Computed values

Compound & Symmetry & Method & Remark & Result \\
\hline
C$_{2}$H$_{9}$N$_{11}$O$_{8}$ & C2/c, no. 15 & r²SCAN+D3(BJ) & without LO-TO splitting & top zone-centre optical mode 3608 cm^-1 \\
C12H8AgN5O3 & #5 & DFT (r2SCAN) & - & theoretical E$_{g}$^dir 1.918 eV \\